First-principles data

elemental tantalum (Im3̄m, #229), interstitial Ag; PBEsol on r2SCAN geometries (remark: not checked against measurements); dissolution energy of Ag, referenced to bulk Ag: 5.48 eV
amorphous indium gallium zinc oxide with an atomic ratio of In:Ga:Zn = 2:3:1, O atom (of those within 4 Å) whose 1s level changes most at an O vacancy holding one H (charge +1); HSE06 ΔSCF on r2SCAN geometries (remark: not checked against measurements; a learned potential made the glass; without the cell's charged background, about 0.2 eV higher per unit of positive charge; some sites include a lasting rearrangement of the glass); avg. ΔBE(O 1s) (6 sites, vs. mean O BE of the defect-free film): 0.18 eV; shift in O 1s core-electron binding energy (ΔCEBE) from the O average of the film without defects, minimum of 6 sites: -0.31 eV; ΔBE(O 1s) relative to the O mean in the defect-free film (max of 6 sites): 0.72 eV
exit-channel complex of the gas-phase MoOF₄ + AlH₃ → MoH(O)F₃ + AlH₂F ligand exchange, 2S+1 = 1; ωB97X-D3(BJ) (ωB97X-V for some structures); entropy relative to the separated reactants at 298 K and 1 bar: -126.4 J/(mol K)
isolated neutral Kr–Te diatomic system, lowest potential curve found, separated-atom asymptote set to zero; scalar-relativistic LDA (remark: not checked against measurements); energy relative to the separated atoms at R = 0.3 Å: 10953.1 eV; energy relative to the separated atoms at R = 0.35 Å: 7485.5 eV; energy relative to the separated atoms at R = 0.4 Å: 5209.5 eV; energy relative to the separated atoms at R = 0.45 Å: 3684.8 eV; energy relative to the separated atoms at R = 0.5 Å: 2696.3 eV; energy relative to the separated atoms at R = 0.6 Å: 1555.1 eV